Computed values

With r2SCAN+U, we obtain for PtCrSbO<sub>6</sub> [P4<sub>2</sub>nm, #102] a Pt phonon band center of 210 cm^-1, a Cr phonon band center of 321 cm^-1, a Sb phonon band center of 240 cm^-1 and an O phonon band center of 502 cm^-1.
With r²SCAN, we obtain for Ba5Al3F19 [I4/m] a cell volume per atom of 15 Å^3/atom.